r2SCAN+U gives CaCrSi4O10 (P4/ncc) a C11 of 217 GPa, a C12 of 96.5 GPa, a C13 of 62.3 GPa, a C33 of 129 GPa, a C44 of 18.4 GPa and a C66 of 70.7 GPa.

r2SCAN+rVV10 shifted to the HSE06 gap gives monoclinic Ba2SnAs2 (P21/c, No. 14) a n_∞ of 3.48, a high-frequency dielectric constant of 12.1, a n(589 nm) of 3.59, a birefringence in the long-wavelength limit of 0.249, a refractive-index anisotropy at 589 nm of 0.744 and an E_onset (direct absorption, α = 1/μm) of 0.96 eV.

DFT (r2SCAN) predicts that hexagonal Mn3VS8 (P63mc, No. 186) has a 3d-projected electron count per Mn site in the occupied bands of 5.2, a barycentre of the filled part of the Mn 3d band referenced to the Fermi energy of -3.76 eV, a 3d-projected electron count per V site in the occupied bands of 3.7, a barycentre of the filled part of the V 3d band referenced to the Fermi energy of -2.54 eV, a 3p-projected electron count per S site in the occupied bands of 4.5 and a barycentre of the filled part of the S 3p band referenced to the Fermi energy of -3.33 eV.

DFT (r2SCAN) gives rhombohedral ZnZrF6 (R-3, No. 148) a mean atomic volume of 14.7 Å³ per atom.